First-principles data

Within r²SCAN+rVV10, the band of the rock of CH3 bonded to Si (the highest in wavenumber of 3 such; 3 modes per cell) at the reacting site before the step O-SiMe3* + AlCl3 → O-AlCl2* + SiMe3Cl (earlier: SiMe3(NMe2) binds at O-H and loses NMe2 as HNMe2) on α-cristobalite SiO2(101) with a single-silanol density of 4.9 nm⁻² (1.6 nm² surface cell) (remark: not checked against measurements) is found to have an infrared intensity I⊥ (per cell, field perpendicular to the surface plane) of 15 km/mol. The band of the antisymmetric N-C stretch of CH3 bonded to N (mixed with the rock of CH3 bonded to N; the higher in wavenumber of 2 such; one mode per cell) at the reacting site after the step SiMe3* → SiMe2* + Me* (earlier: SiMe3(NMe2) dissociates at its bond to NMe2) on uncovered (111) face of aluminum (1.1 nm² surface cell) was studied in r²SCAN+rVV10 (remark: not checked against measurements; the product may have lower forms), where its infrared intensity I⊥ (per cell, field perpendicular to the surface plane) equals 0.0 km/mol. The band of the O-H stretch of hydrogen-bonded OH bonded to Ga and In (the higher in wavenumber of 2 such; one mode per cell) at the reacting site before the step O-H* + O-WF5* → (O)2WF4* + HF (earlier: WF6 binds at O-H and loses F as HF) on InGaZnO4 (amorphous, surface OH: 6.9 nm⁻²) (1.2 nm² surface cell) was studied in GGA-PBEsol (remark: not checked against measurements; one small patch, and a learned potential made the glass), where its infrared intensity I⊥ (per cell, field perpendicular to the surface plane) equals 29 km/mol. The band of the bend of CH bonded to two C and Si (mixed with the bend of CH bonded to two C; C-C stretch of CH bonded to two C; the highest in wavenumber of 3 such; one mode per cell) at the reacting site after the step Si-H* + CoCp2 → Si-C5H5* + CoH(C5H5) on hydrogen-terminated silicon (100)-(2×1) with one hydrogen atom at each end of every dimer (1.2 nm² surface cell) was studied in GGA-PBEsol (remark: not checked against measurements; the product may have lower forms; rough, from few k-points), where its in-plane IR intensity per cell (x + y) equals 13 km/mol. The band of the rock of CH3 bonded to N (the highest in wavenumber of 3 such; 2 modes per cell) at the reacting site after the step N-H* + HfCp(NMe2)3 → N-Hf(C5H5)(NMe2)2* + HNMe2 on β-Si3N4(0001) with 6.0 NH2 and 6.0 NH per nm² (1.5 nm² cell) was studied in r²SCAN+rVV10 (remark: not checked against measurements; the product may have lower forms), where its infrared intensity I⊥ (per cell, field perpendicular to the surface plane) equals 3.2 km/mol. Within GGA-PBEsol, the band of the symmetric C-H stretch of CH3 bonded to Al (2 modes per cell) at the reacting site after the step O-SiMe3* + AlMe3 → O-AlMe2* + SiMe4 (earlier: SiMe3(NMe2) binds at O-H and loses NMe2 as HNMe2) on hydroxylated α-Al2O3(0001) (15.3 bridging OH/nm²) (1.4 nm² surface cell) (remark: not checked against measurements; the product may have lower forms) is found to have an infrared intensity I⊥ (per cell, field perpendicular to the surface plane) of 2.7 km/mol. The band of the bend of GeH bonded to three Ge (2 modes per cell) at the reacting site after the step S-H* + MoO2Cl2 → S-MoO2Cl* + HCl on (2×1)-reconstructed Ge(100) surface with each dimer capped by one SH and one H and all SH on the same side of the row (1.3 nm² surface cell) was studied in rev-vdW-DF2 (remark: not checked against measurements; the product may have lower forms), where its infrared intensity I⊥ (per cell, field perpendicular to the surface plane) equals 0.2 km/mol. The band of the rock of CH3 bonded to In (the highest in wavenumber of 3 such; one mode per cell) at the reacting site after the step InMe3 → InMe2* + Me* on bare Rh(111) (1.0 nm² cell) was studied in r²SCAN+rVV10 (remark: not checked against measurements; the product may have lower forms), where its infrared intensity I⊥ (per cell, field perpendicular to the surface plane) equals 39 km/mol. The band of the O-H stretch of OH bonded to three La (one mode per cell) at the reacting site after the step O-H* + HfCl4 → O-HfCl3* + HCl on hydroxylated hexagonal La2O3(0001), with 10.0 OH per nm² (1.2 nm² cell) was studied in GGA-PBEsol (remark: not checked against measurements; one of several forms of this termination; the product may have lower forms; rough, from few k-points), where its in-plane IR intensity per cell (x + y) equals 42 km/mol. The band of the Mo-Cl stretch of Cl bonded to Mo (mixed with the skeletal bend at Mo bonded to Cl, two O and S; one mode per cell) at the reacting site after the step S-H* + MoO2Cl2 → S-MoO2Cl* + HCl on one-third dissociated H2S monolayer on zinc-blende ZnS(110) (one molecule per surface Zn, fragments SH and H) (1.2 nm² surface cell) was studied in GGA-PBEsol (remark: not checked against measurements; the product may have lower forms; rough, from few k-points), where its in-plane IR intensity per cell (x + y) equals 76 km/mol. The band of the in-plane vibration of H bonded to three Ru (the lower in wavenumber of 2 such; one mode per cell) at the reacting site after the step EtSH → SEt* + H* (EtSH dissociates at a bond to H) on uncovered (0001) face of ruthenium (1.0 nm² surface cell) was studied in rev-vdW-DF2 (remark: not checked against measurements; the product may have lower forms), where its infrared intensity I⊥ (per cell, field perpendicular to the surface plane) equals 0.0 km/mol. The band of the antisymmetric deformation of CH3 bonded to three Mo (mixed with the umbrella of CH3 bonded to three Mo; the lower in wavenumber of 2 such; one mode per cell) at the reacting site before the step Me* → CH2* + H* (earlier: Me is adsorbed alone) on bare Mo(110) (1.1 nm² cell) was studied in rev-vdW-DF2 (remark: not checked against measurements), where its infrared intensity I⊥ (per cell, field perpendicular to the surface plane) equals 6.1 km/mol. Within r²SCAN+rVV10, the band of the umbrella of CH3 bonded to N (mixed with the antisymmetric deformation of CH3 bonded to Si; 2 modes per cell) at the reacting site after the step SiMe3(NMe2) → SiMe3* + NMe2* on pristine β-Ga2O3(010) (1.4 nm² surface cell) (remark: not checked against measurements; the product may have lower forms) is found to have an infrared intensity I⊥ (per cell, field perpendicular to the surface plane) of 0.2 km/mol. The band of the bend of CH bonded to two C and Ir (mixed with the C-C stretch of CH bonded to two C and Ir; the 3rd highest in wavenumber of 5 such; 2 modes per cell) at the reacting site before the step C5H5* + H* → CpH (earlier: CpH dissociates at a bond to H) on uncovered (111) face of iridium (1.0 nm² surface cell) was studied in r²SCAN+rVV10 (remark: not checked against measurements), where its infrared intensity I⊥ (per cell, field perpendicular to the surface plane) equals 0.3 km/mol. Within GGA-PBEsol, the band of the C-C stretch of CH3 bonded to C (mixed with the rock of CH3 bonded to C; skeletal bend at S bonded to C and three Co; one mode per cell) at the reacting site after the step EtSH → SEt* + H* (EtSH dissociates at a bond to H) on bare Co(0001) (0.8 nm² cell) (remark: not checked against measurements; the product may have lower forms) is found to have an infrared intensity I⊥ (per cell, field perpendicular to the surface plane) of 0.5 km/mol. The band of the bend of OH bonded to two Hf (the higher in wavenumber of 2 such; one mode per cell) at the reacting site after the step O-H* + MoF6 → O-MoF5* + HF on OH-covered monoclinic HfO2(-111) (2.3 terminal OH nm⁻², 2.3 bridging OH nm⁻²) (1.3 nm² surface cell) was studied in GGA-PBEsol (remark: not checked against measurements; other bonds also changed, which the equation doesn't show; the product may have lower forms), where its infrared intensity I⊥ (per cell, field perpendicular to the surface plane) equals 1.0 km/mol.